Calculated properties

1. clean Mo(110) surface, C atom (bonded to 3 H and Zn) of intact adsorbed ZnMe2, surface concentration Γ = 0.89 nm⁻²: RPBE ΔSCF on r²SCAN+rVV10 geometries (remark: not checked against measurements; at best metastable, as a reacted form is lower) ΔBE(C 1s) + Φ(adsorbate-free surface), relative to C coordinated to 3 H and one Zn in gaseous ZnMe2 -1.77 eV
2. amorphous Al2O3 with 7.2 OH per nm², C atom (bonded to 2 H, N and C; one of 8 alike) of intact adsorbed Hf(NEt2)4, coverage 0.45 per nm²: PBEsol ΔSCF on r²SCAN+rVV10 geometries (remark: not checked against measurements; one small patch, and a learned potential made the glass; the surface is metastable, as it has a lower form; at best metastable, as a reacted form is lower) core-level C 1s binding-energy shift (relative to C bonded to 2 H, N and C in gaseous Hf(NEt2)4, a mean over 8 such atoms) -0.87 eV
3. (101) face of alpha-cristobalite SiO2 carrying 4.9 hydroxyls per square nanometre as single silanols, C atom (in C4H12NO3Si; bonded to N and 3 C) of the adsorbed product of the step O-SiH2(NHtBu)* + O3 → O-SiH(NHtBu)(OOOH)* (earlier: SiH2(NHtBu)2 binds at O-H and loses NHtBu as tBuNH2), surface concentration Γ = 0.61 nm⁻²: PBEsol ΔSCF on r²SCAN+rVV10 geometries (remark: not checked against measurements; the product may have lower forms) core-level C 1s binding-energy shift (relative to C bonded to N and 3 C in gaseous SiH2(NHtBu)2) 0.19 eV
4. β-Si3N4(0001) with 6.0 NH2 and 6.0 NH per nm², C atom (in C4H12N2Si; bonded to 3 H and N; one of 3 alike) of the adsorbed product of the step N-SiH(NMe2)2* + H → N-SiH(NMe2)(NMeCH2)* + H2 (earlier: SiH(NMe2)3 binds at N-H and loses NMe2 as HNMe2), coverage 0.67 per nm²: PBEsol ΔSCF on r²SCAN+rVV10 geometries (remark: not checked against measurements; the product may have lower forms) C 1s binding energy shift with respect to C bound to 3 H and one N in gaseous tris(dimethylamino)silane -1.02 eV
5. bare TiN(100), C atom (bonded to H and 2 C, and to Ti of the surface) of intact adsorbed (benzene)(1,3-cyclohexadiene)ruthenium, coverage 0.86 per nm²: r²SCAN ΔSCF on r²SCAN+rVV10 geometries (remark: not checked against measurements; partly dissociated, with a bond stretched by over 18%) core-level C 1s binding-energy shift (relative to C bonded to H, 2 C and Ru in gaseous Ru(C6H6)(chd), a mean over 6 such atoms, after adding the adsorbate-free surface's work function) -3.11 eV, initial-state part of the C 1s shift (relative to C bonded to H, 2 C and Ru in gaseous Ru(C6H6)(chd), a mean over 6 such atoms, after adding the adsorbate-free surface's work function) -0.78 eV, final-state (screening) part of the C 1s shift (relative to C bonded to H, 2 C and Ru in gaseous Ru(C6H6)(chd), a mean over 6 such atoms, after adding the adsorbate-free surface's work function) -2.33 eV
6. bare W(110), C atom (bonded to 3 H and C; one of 2 alike) of intact adsorbed AlMe2(OiPr), coverage 0.88 per nm²: r²SCAN ΔSCF on r²SCAN+rVV10 geometries (remark: not checked against measurements; at best metastable, as a reacted form is lower) core-level C 1s binding-energy shift (relative to C bonded to 3 H and C in gaseous AlMe2(OiPr), after adding the adsorbate-free surface's work function) -0.61 eV, initial-state part of the C 1s shift (relative to C bonded to 3 H and C in gaseous AlMe2(OiPr), after adding the adsorbate-free surface's work function) 1.27 eV, final-state (screening) part of the C 1s shift (relative to C bonded to 3 H and C in gaseous AlMe2(OiPr), after adding the adsorbate-free surface's work function) -1.88 eV
7. pristine AlN (10-10) facet, C atom (bonded to H and 2 C; one of 3 alike) of adsorbed RuCp2 (with a ligand detached from its metal), surface concentration Γ = 1.08 nm⁻²: PBEsol ΔSCF on r²SCAN+rVV10 geometries (remark: not checked against measurements; partly dissociated, with a bond stretched by over 18%) core-level C 1s binding-energy shift (relative to C bonded to H, 2 C and Ru in gaseous RuCp2) -0.53 eV
8. pristine GaAs (110) facet, C atom (bonded to 3 H and C) of intact adsorbed Pt(MeCp)Me3, surface concentration Γ = 0.74 nm⁻²: PBEsol ΔSCF on r²SCAN+rVV10 geometries (remark: not checked against measurements; partly dissociated, with a bond stretched by over 18%) core-level C 1s binding-energy shift (relative to C bonded to 3 H and C in gaseous Pt(MeCp)Me3) -0.94 eV
9. bare Cu2O(111), C atom (in C6H16NSi; bonded to H, N and 2 C; one of 2 alike) of reacted SiH3(NiPr2) (split into C6H16NSi (on Cu and O) and H (on Cu)), coverage 0.81 per nm²: PBEsol ΔSCF on r²SCAN+rVV10 geometries (remark: not checked against measurements; another termination may be more stable; the surface is metastable, as it has a lower form; includes a rearrangement of the slab; other products may be lower; less sure, as electrons probably drifted into a level that the hole pulls down) core-level C 1s binding-energy shift (relative to C bonded to H, N and 2 C in gaseous SiH3(NiPr2)) 0.02 eV
10. monoclinic hafnium oxide, In-C pair (In(Hf)–C(O)), charge +3, on the O site with 3 Hf at 2.04 to 2.14 Å, atom: C with 3 O at 1.40 to 1.45 Å, 1 In at 2.15 Å and 2 Hf at 2.77 to 2.82 Å, part of the defect: PBEsol ΔSCF on r²SCAN geometries (remark: such values missed their lab check) C 1s core-level shift with respect to the carbon interstitial in the +4 charge state -2.87 eV
11. clean Pd(111) surface, C atom (in C2H5Ga; bonded to 2 H, C and Ga) of reacted GaEt3 (split into C2H5Ga (on Pd) and 2 × C2H5 (on Pd)), surface concentration Γ = 0.95 nm⁻²: PBEsol ΔSCF on r²SCAN+rVV10 geometries (remark: not checked against measurements; other products may be lower) core-level C 1s binding-energy shift (relative to C bonded to 2 H, C and Ga in gaseous GaEt3, after adding the adsorbate-free surface's work function) -0.40 eV
12. gaseous butanethiol (BuSH), C atom (bonded to 2 H and 2 C; the higher in binding energy of 2 such), free molecule: all-electron r²SCAN ΔSCF on r²SCAN+rVV10 geometries carbon 1s core-electron binding energy shift (ΔCEBE) from C bonded to 4 H in gaseous CH4 -0.16 eV
13. clean Co(0001) surface, C atom (bonded to H and 2 C, and to Co of the surface; C-C 1.43 to 1.44 Å, C-surface Co 2.36 Å; one of 2 alike) of intact adsorbed PhSH, surface concentration Γ = 1.19 nm⁻²: RPBE ΔSCF on r²SCAN+rVV10 geometries (remark: not checked against measurements; at best metastable, as a reacted form is lower) core-level C 1s binding-energy shift (relative to C bonded to H and 2 C in gaseous PhSH, C-C 1.39 to 1.40 Å, after adding the adsorbate-free surface's work function) -0.59 eV
14. hydroxylated monoclinic ZrO2(-111), with 4.5 bridging OH per nm², C atom (bonded to 2 H, O and C) of intact adsorbed BuOH, coverage 0.75 per nm²: HSE06 ΔSCF on r²SCAN+rVV10 geometries (remark: not checked against measurements; a bond of the surface opens) core-level C 1s binding-energy shift (relative to C bonded to 2 H, O and C in gaseous BuOH) -0.97 eV
15. Si0.5Ge0.5(100) with Si–OH and Ge–H on every dimer, alternating sides along the dimer row, C atom (in C8H25HfN4; bonded to 3 H and N; C-N 1.44 Å; one of 6 alike) of reacted Hf(NMe2)4 (turned into C8H25HfN4 (with H from the slab, on O)), surface concentration Γ = 0.82 nm⁻²: HSE06 ΔSCF on r²SCAN+rVV10 geometries (remark: not checked against measurements; one random arrangement of the alloy; other products may be lower) carbon 1s core-electron binding-energy shift relative to C bonded to 3 H and N in gaseous Hf(NMe2)4, averaged over 8 such atoms -0.67 eV
16. clean Ru(0001) surface, C atom (bonded to H, O and 2 C; C-O 1.42 Å, C-C 1.52 Å) of intact adsorbed Hf(OiPr)4, surface concentration Γ = 0.63 nm⁻²: r²SCAN ΔSCF on r²SCAN+rVV10 geometries (remark: not checked against measurements; a charge-transfer final state, so the main line may lie higher) core-level C 1s binding-energy shift (relative to C bonded to H, O and 2 C in gaseous Hf(OiPr)4, after adding the adsorbate-free surface's work function) -0.33 eV, final-state (screening) part of the C 1s shift (relative to C bonded to H, O and 2 C in gaseous Hf(OiPr)4, after adding the adsorbate-free surface's work function) -1.50 eV